Simulation summary

With PBE+D3(BJ), we obtain for HfS4Sn [P-3m1] (under 0.5 GPa pressure) an effective mass of electrons of 0.44 m₀.